crystal & symmetry & case & method & remark & log10 of the oxygen solubility (atoms per host atom) at 100 °C & log10 of the oxygen solubility (atoms per host atom) at 400 °C \\
\hline
W2C & P-31m & interstitial O, under 1 bar of O2, if no compound forms & DFT-r2SCAN & not checked against measurements; beyond the dilute limit, so only a formal value & 1.3 & -1.5 \\